Calculated properties

[r2SCAN meta-GGA] α-quartz O₂Si [P3₂21, #154], Ge–vacancy defect pair (GeSi–VO), total magnetic moment 0 μB for q = +2 and 1 μB for q = +1 (remark: one charge is never the lowest (negative U); an unsure charge correction; one vibration describes it poorly; such values missed their lab check): Huang Rhys factor (charge +2, from the geometry of charge +1) = 88, effective phonon energy (charge +2, along the +2/+1 configuration coordinate) = 18 meV, Huang Rhys factor (charge +1, from the geometry of charge +2) = 96, effective phonon energy (charge +1, along the +2/+1 configuration coordinate) = 29 meV
[r2SCAN meta-GGA] amorphous In-Ga-Zn oxide (In:Ga:Zn = 3:2:1), Ga atom (bonded to 5 O at 1.86 to 2.16 Å), defect-free, quenched sample 8 (remark: such values missed their lab check; a learned potential made the glass): quadrupole coupling C_Q of ⁷¹Ga = -17.7 MHz, field-gradient asymmetry η = 0.42
[r2SCAN-D4/SMD//B3LYP-D4] the aqueous cleavage of the Si-Si bond of Si(OH)3-SiH2BH3⁻ (a cluster model of boron-doped silicon) by OH⁻, 3 further explicit waters, etchant at 1 mol/L, associative path (remark: this method missed its lab check; continuum solvation is poor at so high a charge): Gibbs energy of the reactant complex relative to the separated reactants (25 °C) = -8.3 kJ/mol, Gibbs energy of the first transition state relative to the separated reactants (Si-O forms, 25 °C) = 45.9 kJ/mol, Gibbs energy of the intermediate relative to the separated reactants (adduct, 25 °C) = 39.6 kJ/mol, Gibbs energy of the second transition state relative to the separated reactants (Si-Si breaks and H transfer, 25 °C) = 77.9 kJ/mol, Gibbs energy of the product complex relative to the separated reactants (25 °C) = -117.9 kJ/mol
[r2SCAN meta-GGA] Ag at the bcc W Σ5 (310)[001] symmetric tilt GB, solute concentration at the boundary of 1 atom/0.79 nm² (remark: only its sign was checked against measurements): Rice-Wang change in the work of separation per solute atom (negative if embrittling) (solute at its most stable site on either fracture surface) = -2.37 eV, change in the work of separation per area (solute at its most stable site on either fracture surface) = -0.48 J/m²
[PBEsol ΔSCF on r2SCAN+rVV10 geometries] OH/H-terminated Ge(100)-(2×1) (one of each per dimer, all OH on the same side of the dimer row), surface Ge atom (bonded to 3 Ge, and to C of the adsorbate; 1.6 Å below the adsorbate-free surface's top heavy atom) beside reacted InMe3 (split into C2H6In (on O) and CH3 (on Ge)), at a coverage of 0.78/nm² (remark: its lab check passed, but had no case like this; a 3p hole stands in for the 3d one; other products may be lower): core-level Ge 3d5/2 binding energy (from the vacuum level of the adsorbate-free surface, calibrated to one measured line) = 34.01 eV, core-level Ge 3d5/2 binding-energy shift (relative to the substrate's own line) = 0.14 eV
[harmonic transition-state theory on r2SCAN+rVV10//rev-vdW-DF2] the reaction CHC* → CH* + C* on Rh(100) (remark: the same calculation in rev-vdW-DF2 missed its lab check on barriers): log10 of the forward rate constant in s⁻¹ (200 °C) = 1.4, log10 of the forward rate constant in s⁻¹ (300 °C) = 3.4, log10 of the forward rate constant in s⁻¹ (400 °C) = 4.8, log10 of the backward rate constant in s⁻¹ (300 °C, per site at unit coverages) = -5.4
[rev-vdW-DF2] bare wurtzite ZnO(10-10), ordered monolayer of the thiol C6H5F9S (R-SH → RS* + H*, R = 1H,1H,2H,2H-perfluorohexyl, H* on a surface anion), 2.39 molecules per nm², 2 per cell (remark: this kind of calculation missed its lab check): monolayer thickness (from the uncoated surface's top atom to the molecules', not counting H) = 6.8 Å
[LAK on r2SCAN geometries] amorphous oxide of Ga and Zn in the atomic ratio 1:1, Ga atom (neighbours O at 1.80, 1.84, 1.87 and 1.91 Å; nearest metal Zn at 3.09 Å; 4.81 Å from the defect) at an O vacancy holding one H (charge 0; as H on metal; the missing O was bonded to 3 Ga; nearest metals Ga at 1.6 Å, Ga at 2.0 Å, Ga at 2.1 Å, Zn at 3.2 Å and Zn at 3.3 Å) (remark: not checked against measurements; a learned potential made the glass; it may ionize in a larger cell; the isotropic part lacks core polarization; this form is never the stable one in HSE06): isotropic ⁶⁹Ga hyperfine coupling = 33.5 MHz, principal ⁶⁹Ga hyperfine value (smallest in size) = 31.5 MHz, principal ⁶⁹Ga hyperfine value (middle in size) = 31.8 MHz, principal ⁶⁹Ga hyperfine value (largest in size) = 37.1 MHz
[B2GP-PLYP-D3(BJ)//ωB97X-D3(BJ)] gaseous WHEt5, name: pentaethylhydridotungsten (remark: not checked against measurements; an electronic state is unsure): vertical ionization energy = 8.49 eV
[DFT (PBEsol)] Ti-doped antipolar orthorhombic Pbca Hf₀.₂₅Zr₀.₇₅O₂ with 3.12% of the cation sites occupied by Ti, fully relaxed Zr₂₄Hf₇TiO₆₄ supercell, one special quasi-random structure (remark: not checked against measurements): shortest edge of the pseudocubic cell = 5.005 Å, middle edge of the pseudocubic cell = 5.058 Å, longest edge of the pseudocubic cell = 5.233 Å
[rev-vdW-DF2] surface reaction Ru(C₂H₄)Cl(CO)₃_ads → RuCl(CO)₃_ads + C₂H₄_ads at the Al/Ru-terminated (110) surface of RuAl (remark: this method missed its lab check; a ligand is bound by another atom than usual; no saddle was found on the path): energy of the proposed path's top above the adsorbed reactant = 1.10 eV
[r2SCAN+rVV10] Ti_2 on hydroxylated α-Al₂O₃(0001) (15.3 bridging OH nm⁻²), most stable structure found, including reactions with the surface (remark: this method missed its lab check; includes the adatoms' reaction with the surface's H; it reacts with the surface, and a lower structure may well be missing): binding energy per atom against isolated adatoms (positive if bound) = -1.44 eV
[HSE06 ΔSCF on r2SCAN+rVV10 geometries] clean m-ZrO₂(1̄11), N atom (bonded to H, C and Si, and to Zr of the surface; donating an H bond to O) of intact adsorbed SiH2(NHtBu)2, at a coverage of 0.75/nm² (remark: not checked against measurements): core-level N 1s binding-energy shift (relative to N bonded to H, C and Si in gaseous SiH2(NHtBu)2) = -0.32 eV
[r2SCAN meta-GGA] amorphous In-Ga-Zn oxide (In:Ga:Zn = 1:2:1), Ga atom (bonded to 4 O; 3.28 Å from the defect) at interstitial H (charge +1; as a hydroxyl; nearest metals Ga at 2.3 Å, Ga at 2.4 Å, In at 2.8 Å, Ga at 2.9 Å and In at 3.0 Å) (remark: not checked against measurements; a learned potential made the glass; includes a lasting rearrangement of the glass; without the cell's charged background, about 0.2 eV higher per unit of positive charge; with the core hole its sign may differ): initial-state Ga 1s binding-energy shift (relative to its element's mean in the defect-free film) = -0.18 eV, initial-state Ga 1s binding-energy shift (relative to the same atom without the defect) = 0.05 eV
[r2SCAN meta-GGA] w-AlN, C–Zr defect pair (CN–ZrAl), minimum-energy configuration at every charge state (remark: not checked against measurements): lowest principal value of the elastic dipole (positive if it expands the crystal) (charge -1, Fermi level at the valence band top) = 4.4 eV, middle principal value of the elastic dipole (positive if it expands the crystal) (charge -1, Fermi level at the valence band top) = 23.5 eV, highest principal value of the elastic dipole (positive if it expands the crystal) (charge -1, Fermi level at the valence band top) = 27.1 eV
[ωB97X-D3(BJ)] AlH₂(C₂H₅) + SiH₄ → AlH₃ + SiH₃CH₂CH₃ ligand-exchange transition state in the gas phase, S = 0 pathway: Al-C distance (breaking bond) = 2.09 Å, Al-C Mayer bond order (breaking bond) = 0.57, Si-H distance (breaking bond) = 1.70 Å, Si-H Mayer bond order (breaking bond) = 0.44, Al-H distance (forming bond) = 1.66 Å, Al-H Mayer bond order (forming bond) = 0.46
[harmonic transition-state theory on RPBE//rev-vdW-DF2] elementary step N₂H₄* ⟶ NH₂NH* + H* on a Ru(0001) surface precovered with trimethylenemethane, C(CH2)3, at 2.0 nm⁻², 1.02 nm² cell, tmm: trimethylenemethane (remark: any barrier to entering the layer is left out): log10 of the reaction probability per collision from the gas (300 °C, if the layer doesn't block it) = -7.9
[r2SCAN meta-GGA] TaP [I41md], free-standing 1.14 nm thick (001) film, 8 atomic layers, unlike faces with the top one Ta-terminated, with 9 N atoms/nm² adsorbed in an ordered layer on the top face (remark: not checked against measurements; for the clean film: magnetic here, unlike the bulk, perhaps spuriously): adsorption energy per N atom (against ½ N2, negative if bound, without zero-point energy) = -1.16 eV
[r2SCAN meta-GGA] Ta4N5 [I4/m], Os on N's site, the lowest of the inequivalent sites (remark: not checked against measurements): solution energy (against bulk Os and N2) = 5.25 eV
[CCSD(T)//ωB97X-D3(BJ)] gas-phase dissociation Se(NH2)(NHtBu) → Se(NHtBu) + NH2 (remark: not checked against measurements): bond dissociation energy at 0 K = 2.24 eV
[r2SCAN meta-GGA] Sn on Ga's site with added H near the interface of amorphous Al2O3 on β-Ga2O3(-201), 7.0 Å deep, β-Ga₂O₃ side of interface 1 (remark: one site in one model; its depth differs with its charge; not checked against measurements): binding energy (positive if bound) relative to a free H atom (Fermi level at the VBM of β-Ga2O3) = 3.99 eV, binding energy (positive if bound) relative to a free H atom (Fermi level at mid-gap of β-Ga2O3) = 2.48 eV, binding energy (positive if bound) relative to a free H atom (Fermi level at the CBM of β-Ga2O3) = 0.97 eV
[LAK on r2SCAN geometries] amorphous oxide of Ga and Zn in the atomic ratio 5:1, O atom (bonded to 3 Ga; 3.77 Å from the defect) at an O vacancy holding one H (charge +1; as H on metal; the missing O was bonded to 3 Ga; nearest metals Ga at 1.9 Å, Ga at 2.0 Å, Ga at 2.3 Å, Ga at 3.4 Å and Ga at 3.4 Å) (remark: such values missed their lab check; a learned potential made the glass): quadrupole coupling C_Q of ¹⁷O = 5.74 MHz
[rev-vdW-DF2//r2SCAN+rVV10] hydroxylated monoclinic HfO2(-111), with 2.3 terminal OH, 2.3 bridging OH and 2.3 H2O per nm², reaction O-H* + WF6 → O-WF5* + HF (first ligand exchange), 1.31 nm² cell (remark: not checked against measurements): reaction energy (from the separated reactants to the separated products, at the best site found) = -1.05 eV
[DFT (PBEsol)] polar orthorhombic (Pca21) Hf0.5Zr0.5O2 with Ti on 12.5% of the cation sites, (001) film at 0% biaxial strain, one quasi-random Hf14Zr14Ti4O64 cell, uniform polarization reversal with oxygen crossing the cation planes, through Pbcm (remark: not checked against measurements): switching barrier = 123.5 meV per formula unit, energy of the reversed state relative to the start, with the dopants left in place = 0.6 meV per formula unit, spontaneous polarization (half the charge switched along c) = 69.2 μC/cm²